Calculated properties

| formula | space group | functional | result |
|---|---|---|---|
| niobium vanadium oxide (NbV2O6) | Pc | r2SCAN+U with the gap of HSE06, with independent particles | film's extinction coefficient k at 193 nm 1.42; film's refractive index n at 193 nm 2.32 |
| wolframite-type NiMoO4 | - | r2SCAN+U with the gap of HSE06, with independent particles | film's extinction coefficient k at 193 nm 1.30; film's refractive index n at 193 nm 1.83 |
| barium lanthanum oxide (BaLaO2) | R-3m | r2SCAN, with independent particles | film's extinction coefficient k at 193 nm 0.74; film's refractive index n at 193 nm 2.38; thickness for an optical density of 3 at 193 nm 140 nm |
| LiMg5Sn5VN12 | Pc | r2SCAN with the gap of HSE06, with independent particles | film's extinction coefficient k at 193 nm 1.29; film's refractive index n at 193 nm 2.34 |
| NaCa3Gd4Ti3Ta4NbO28 | P1 | r2SCAN with the gap of HSE06, with independent particles | film's extinction coefficient k at 193 nm 1.16; film's refractive index n at 193 nm 2.35 |
| Zn7InCrSn3ON11 | Pm | r2SCAN with the gap of HSE06, with independent particles | film's extinction coefficient k at 193 nm 1.18; film's refractive index n at 193 nm 2.20 |
| rhenium osmium gallium germanide (ReOsGaGe2) | I4mm | r2SCAN+rVV10, with independent particles | film's extinction coefficient k at 193 nm 2.78; film's refractive index n at 193 nm 2.80; thickness for an optical density of 3 at 193 nm 36 nm |
| ZrSnS | P4/nmm | r2SCAN+rVV10, with independent particles | film's extinction coefficient k at 193 nm 2.72; film's refractive index n at 193 nm 1.59; thickness for an optical density of 3 at 193 nm 39 nm |
| Y-Mg-Au compound YMgAu4 | F-43m | r2SCAN, with independent particles | film's extinction coefficient k at 193 nm 1.64; film's refractive index n at 193 nm 1.55 |
| Hf2AsN2 | R-3m | r2SCAN, with independent particles | film's extinction coefficient k at 193 nm 2.00; film's refractive index n at 193 nm 1.71 |
| InSb3O6 | C2 | r2SCAN+rVV10 with the gap of HSE06, with independent particles | film's extinction coefficient k at 193 nm 1.16; film's refractive index n at 193 nm 2.26 |
| Ba16Ga8TaNb7O48 | I4mm | r2SCAN with the gap of HSE06, with independent particles | film's extinction coefficient k at 193 nm 1.15; film's refractive index n at 193 nm 2.34 |